DFT results

Formula; Symmetry; Theory; Remark; Result
RhPd3Si2; Pmc21; r2SCAN meta-GGA; -; "elongation of the Wulff polyhedron 1.01; flatness of the minimum-surface-energy crystal shape 1.12; Wulff area ratio A_{hkl}/A_total for the dominant form 30 %; average surface energy γ_avg of the Wulff particle 1.66 J/m²; E_f of a 5 nm nanoparticle -0.552 eV atom⁻¹; sphericity of the Wulff shape 0.95"
Ta15SnGeC14; P21/m; r2SCAN meta-GGA; -; "elongation of the Wulff polyhedron 1.21; flatness of the minimum-surface-energy crystal shape 12.65; Wulff area ratio A_{hkl}/A_total for the dominant form 88 %; average surface energy γ_avg of the Wulff particle 0.43 J/m²; sphericity of the Wulff shape 0.36"
Cs2MgS3; P21/c; r2SCAN+rVV10; -; "elongation of the Wulff polyhedron 1.38; flatness of the minimum-surface-energy crystal shape 1.06; Wulff area ratio A_{hkl}/A_total for the dominant form 29 %; average surface energy γ_avg of the Wulff particle 0.34 J/m²; E_f of a 5 nm nanoparticle -1.218 eV atom⁻¹; sphericity of the Wulff shape 0.92"
CsCa3SiAs; P-421m; r2SCAN meta-GGA; -; "elongation of the Wulff polyhedron 1; flatness of the minimum-surface-energy crystal shape 4.04; Wulff area ratio A_{hkl}/A_total for the dominant form 61 %; average surface energy γ_avg of the Wulff particle 0.30 J/m²; E_f of a 5 nm nanoparticle -0.643 eV atom⁻¹"
Ga8Ge; Fmmm; r2SCAN+rVV10; with most of the surface rearranged; "elongation of the Wulff polyhedron 1.03; flatness of the minimum-surface-energy crystal shape 1.1; Wulff area ratio A_{hkl}/A_total for the dominant form 25 %; average surface energy γ_avg of the Wulff particle 0.66 J/m²; E_f of a 5 nm nanoparticle 0.215 eV atom⁻¹; sphericity of the Wulff shape 0.95"
Hf3AlN; Cmcm; r2SCAN meta-GGA; -; "elongation of the Wulff polyhedron 1.02; flatness of the minimum-surface-energy crystal shape 1.04; Wulff area ratio A_{hkl}/A_total for the dominant form 34 %; average surface energy γ_avg of the Wulff particle 2.14 J/m²; E_f of a 5 nm nanoparticle -0.770 eV atom⁻¹; sphericity of the Wulff shape 0.95"
TaMoTe4; Pmma; r2SCAN+D4; -; "elongation of the Wulff polyhedron 1.09; Wulff area ratio A_{hkl}/A_total for the dominant form 59 %; average surface energy γ_avg of the Wulff particle 0.35 J/m²"
Zr6TaIn3C6Bi2; P3m1; r2SCAN+rVV10; -; "elongation of the Wulff polyhedron 1; Wulff area ratio A_{hkl}/A_total for the dominant form 81 %; average surface energy γ_avg of the Wulff particle 0.54 J/m²"